MoAl4 (I4/m) was studied in SevenNet-0 (machine-learned potential) (remark: doubtful: it relaxed to a cell whose proportions differ from the given one's by over 8%), where its elastic constant C44 equals 10.30 GPa, its Poisson's ratio (Hill average) equals 0.441, its longitudinal speed of sound in a polycrystal equals 5.486 km/s, its transverse speed of sound in a polycrystal equals 1.782 km/s and its elastic Debye temperature equals 243.0 K.